Ti6Ge2Si (P31m), neutral Ti-on-Ge antisite, 54 atoms per supercell, pure elements as reference by PBEsol -> defect formation energy 3.22 eV
Ti3VSi2Ge2 (Pmmm), neutral Si monovacancy, 32 atoms per supercell, pure elements as reference by r²SCAN -> defect formation energy 1.79 eV
La2Pt4CuSi3 (C222), neutral Si vacancy (5-fold site), 40-atom cell, from the pure elements by vdW-DF3-opt1 (remark: doubtful: it includes the strain energy of another functional's geometry) -> defect formation energy 2.46 eV
PdNb2S6 (C2/m), neutral S monovacancy (site 1 of 3), 27 atoms per supercell, pure elements as reference by optB88-vdW (remark: doubtful: it includes the strain energy of another functional's geometry) -> defect formation energy 2.61 eV
Li4SrBi2 (R-3m), neutral Li vacancy (6-fold site), 49-atom cell, from the pure elements by PET-OMat-S (machine-learned potential) -> defect formation energy 0.97 eV
Y2Pd3CuGa4 (P-4m2), neutral Y monovacancy, 30 atoms per supercell, pure elements as reference by r²SCAN -> defect formation energy 3.89 eV
AgZnIn (P3m1), neutral Ag vacancy, 27-atom cell, from the pure elements by GAM (remark: doubtful: it includes the strain energy of another functional's geometry) -> defect formation energy 1.09 eV
ScHf2Zr4Ti (P4/mmm), neutral Ti-on-Sc antisite, 32-atom cell, from the pure elements by PBEsol -> defect formation energy 0.10 eV
Fr2AgSbCl6 (Fm-3m), neutral Cl vacancy, 30-atom cell, from the pure elements by r²SCAN -> defect formation energy 2.88 eV
ordered Si0.5Ge0.125Sn0.375 (Pmm2), neutral Si-on-Sn antisite (next to 1 Ge, 2 Si and 1 Sn), 32 atoms per supercell, pure elements as reference by r²SCAN -> defect formation energy -0.11 eV
Y2Rh3GaGe4 (P-4m2), neutral Ga-on-Rh antisite (5-fold site), 30-atom cell, from the pure elements by r²SCAN -> defect formation energy 1.03 eV
CsScHgF6 (P312), neutral Cs interstitial, 27-atom cell, from the pure elements by LDA (remark: doubtful: it includes the strain energy of another functional's geometry) -> defect formation energy -2.32 eV
PtPdNi4 (F-43m), neutral Ni vacancy, 24-atom cell, from the pure elements by PBEsol -> defect formation energy 0.74 eV
SrBi2O6 (P63/mcm), neutral Bi vacancy, 36-atom cell, from the pure elements by r²SCAN -> defect formation energy 10.64 eV
ordered CdS0.25Se0.75 (P3m1), neutral S monovacancy (site 2 of 2), 48 atoms per supercell, pure elements as reference by r2SCAN+SOC (remark: doubtful: it includes the strain energy of another functional's geometry) -> defect formation energy 3.24 eV
Al2SSe2 (Imm2), neutral Se monovacancy, 45 atoms per supercell, pure elements as reference by HSE06 -> defect formation energy 3.94 eV